{"compound": "SnC3O8", "space_group": "C2/m", "method": "LDA", "remark": "doubtful", "hole effective mass (harmonic mean over directions) [mₑ]": 0.621}
{"compound": "Ba2SrTi3O9", "space_group": "Cmmm", "system": "+2% biaxial strain in the (001) plane, other dimensions held", "method": "PBEsol", "remark": "doubtful", "hole effective mass (harmonic mean over directions) [mₑ]": 1.181}